Computed values

With HSE, we obtain for a (0 0 1)-oriented surface of V2W5 (#12) (13.7 Å film) a D(E) averaged from about 0.2 eV below to about 0.2 eV above EF of 0.502 states/eV per atom.
Calculations on a 2D slab of Ni5GaSe2 (#139) (2 layers) with HSE yield a D(E) averaged from about 0.2 eV below to about 0.2 eV above EF of 0.302 states/eV per atom.